Computed values

DFT (PBEsol) gives Mg6STe3Se2 [C2/m, No. 12] a heat of formation of -1.0 eV atom⁻¹. HSE06 hybrid DFT predicts that InSc2Se [R-3m, No. 166] (remark: doubtful: it includes the strain energy of another functional's geometry) has a heat of formation of -1.1 eV atom⁻¹. MS-B86bl gives GaAg2Ca [Pnma, No. 62] (remark: doubtful: it includes the strain energy of another functional's geometry) a heat of formation of -0.4 eV atom⁻¹. HSE06 hybrid DFT predicts that Y4RuIr2 [R-3m] (remark: doubtful: it includes the strain energy of another functional's geometry) has a heat of formation of -0.8 eV atom⁻¹. BEEF-vdW predicts that MnCa2N3 [P-1, No. 2] (remark: doubtful: it includes the strain energy of another functional's geometry) has a heat of formation of -0.8 eV atom⁻¹. r2SCAN meta-GGA predicts that GaIn6B3P4As6 [C2, No. 5] has a heat of formation of -0.1 eV atom⁻¹. HSE06 hybrid DFT gives Zr2V3Al [R-3m] a heat of formation of -0.1 eV atom⁻¹. DFT (PBEsol) gives GaFe4Ti3 [P4/mmm, No. 123] a heat of formation of -0.4 eV atom⁻¹. DFT (PBEsol) gives Al2MoNi3B4 [Cm, No. 8] a heat of formation of -0.3 eV atom⁻¹. r²SCAN+SOC gives Cu3RuLa4 [Pmm2, No. 25] a heat of formation of -0.2 eV atom⁻¹. DFT (PBEsol) predicts that Sn2La5Ge [Pbam, No. 55] has a heat of formation of -0.7 eV atom⁻¹. DFT (PBEsol) gives Zn4HgTe5 [R3m, No. 160] a heat of formation of -0.3 eV atom⁻¹. PET-OMat-S (machine-learned potential) predicts that La3In2Ga2 [C2/m] has a heat of formation of -0.6 eV atom⁻¹. TM predicts that AlW2Ge3 [Amm2, No. 38] (remark: doubtful: it includes the strain energy of another functional's geometry) has a heat of formation of -0.2 eV atom⁻¹. BLYP predicts that rock-salt RuH (remark: doubtful: it includes the strain energy of another functional's geometry) has a heat of formation of 0.3 eV atom⁻¹. DFT (PBEsol) predicts that Mn6SiGe3 [R3m, No. 160] has a heat of formation of -0.2 eV atom⁻¹. PET-OMAD-S (machine-learned potential) gives Ga2SiSe [I-42d, No. 122] a heat of formation of -0.2 eV atom⁻¹. DFT-LDA predicts that CuRh [I41/amd, No. 141] (remark: doubtful: it includes the strain energy of another functional's geometry) has a heat of formation of 0.1 eV atom⁻¹. r2SCAN meta-GGA predicts that Cs2OsO2F4 [C2/m] has a heat of formation of -2.3 eV atom⁻¹. mBEEF predicts that CaSiO3 [Cmcm, No. 63] (remark: doubtful: it includes the strain energy of another functional's geometry) has a heat of formation of -2.9 eV atom⁻¹. Experiment gives CaSiO3 (wollastonite, P-1) a formation enthalpy of -3.3819 eV/atom (298 K, assessed for consistency with phase equilibria). MACE-MPA-0 (machine-learned potential) predicts that Zr3Ti3GaSb2 [P-62m] has a heat of formation of -0.6 eV atom⁻¹. DFT (PBEsol) predicts that ZnCa2SrO4 [Cmcm, No. 63] has a heat of formation of -2.6 eV atom⁻¹. SevenNet-0 (machine-learned potential) predicts that CoVSi [R-3m, No. 166] has a heat of formation of -0.3 eV atom⁻¹. r²SCAN+SOC gives Fr2MgF4 [I4/mmm] (remark: doubtful: it includes the strain energy of another functional's geometry) a heat of formation of -3.3 eV atom⁻¹. vdW-DF3-opt2 gives Mg4Ca3BaP4H4 [I4mm, No. 107] (remark: doubtful: it includes the strain energy of another functional's geometry) a heat of formation of -0.8 eV atom⁻¹. TM gives Ba2SbSnP [P21/m, No. 11] (remark: doubtful: it includes the strain energy of another functional's geometry) a heat of formation of -0.9 eV atom⁻¹. MACE-MPA-0+D3(BJ) (machine-learned potential) gives Sb4S3SeTe2 [R3m, No. 160] a heat of formation of -0.2 eV atom⁻¹. HSE06 hybrid DFT gives In3Ga2P2As3 [Cm] a heat of formation of -0.4 eV atom⁻¹. PET-MAD-S 1.6+D3(BJ) (machine-learned potential) gives In2Ag2TeSe3 [C2, No. 5] a heat of formation of -0.5 eV atom⁻¹. HSE06 hybrid DFT gives IrRhAl2 [Fm-3m] (remark: doubtful: it includes the strain energy of another functional's geometry) a heat of formation of -1.3 eV atom⁻¹. DFT (PBEsol) gives Au2MgSrGe2 [P-3m1, No. 164] a heat of formation of -0.6 eV atom⁻¹. MACE-MPA-0 (machine-learned potential) predicts that CdAg2O4 [I41/a, No. 88] has a heat of formation of -0.5 eV atom⁻¹.